* (010) YNiZn$_3$ surface (space group P2$_1$/m), 4.0 Å film: HSE06 D(E) averaged from about 0.2 eV below to about 0.2 eV above E$_F$ 0.426 states/eV per atom
* (11$\bar{2}$0) BaSrPtGe surface (space group R3m), 4.4 Å film: LDA E$_{vac}$ − E$_F$ 2.94 eV
* InB4P5 (space group Cm), neutral P interstitial, 30-atom cell: r2SCAN D(E) averaged from about 0.4 eV below to about 0.4 eV above E$_F$ 0.083 states/eV per atom
* PdAu5Cu4 (space group Cmmm): HSE06 D(E) averaged from about 0.4 eV below to about 0.4 eV above E$_F$ 0.209 states/eV per atom, energy of mixing ΔE$_{mix}$ (reference states: Au$_3$Cu$_2$ and Pd$_3$Cu$_2$, both in space group I4/mmm) -34.73 meV/atom